RbAg3Te2 [C2/m, monoclinic] | TM | computed smallest direct gap 0.400 eV